With r²SCAN, we obtain for rhombohedral KV4C3O2 [R-3m] a volume per atom of 10.0 Å^3/atom.

Calculations on rhombohedral Cs2MgMnF6 [R3m] with r2SCAN+U yield a calculated E_g of 5.06 eV.

With r2SCAN+rVV10, we obtain for orthorhombic NiMnO3 [Cmcm] a volume per atom of 9.1 Å^3/atom.

Calculations on tetragonal Mn2NiRh [P4/mmm] with r²SCAN yield a volume per atom of 13.3 Å^3/atom.

Calculations on HfAuAl [F-43m] (compare: structure) with BEEF-vdW yield an energy of formation ΔE_f at the BEEF-vdW level of -0.387 eV per atom, a σ(ΔE_f) over the BEEF-vdW ensemble of 0.250 eV per atom, an ensemble spread of the energy difference from the lower-energy structure in the trial report of 110 meV/atom and an ensemble fraction with E < E(lower structure reported in the trial) of 20 %.

With GGA-PBE, we obtain for hexagonal Ho5Tl4 [P63/mcm] a crystallographic density D_x of 10.91 g/cm³, an energy relative to the most stable decomposition products of -5 meV/atom and a density of states at the Fermi level of 0.76 per eV per atom.

Calculations on trigonal Rb3NaW2O8 [P-3m1] with HSE yield a calculated minimum direct band gap of 6.53 eV.

Calculations on monoclinic NaNiF4 [C2] with r2SCAN+U yield a ΔH_f of -2.29 eV per atom.

With HSE, we obtain for K3Lu(O2)3 [R32] a calculated E_g of 3.99 eV.

With r²SCAN, we obtain for monoclinic Rb2AuF4 [C2/c] a volume per atom of 20.7 Å^3/atom.

With HSE, we obtain for monoclinic La2MoO6 [C2] a ΔH_f of -2.94 eV per atom.

Calculations on inverse spinel NiMn2O4 [Imma] (transition: Curie) with r2SCAN+U fit to orders, Monte Carlo yield a T_C (energy-mapping method) of 230 K. In the lab, NiMn2O4 (Fd-3m) shows a Curie temperature of 116 K (cation distribution parameter y = 0.93).